{"compound": "amorphous Si55H45 at 1.650 g/cm³", "method": "r2SCAN+rVV10", "remark": "a learned potential made the glass", "elastic modulus (E) [GPa]": 37.411, "average coordination number": 3.979, "mean bond length ⟨d⟩ [angstrom]": 2.349, "energy of formation ΔE_f [eV/atom]": 0.157, "hydrostatic pressure [GPa]": -0.035}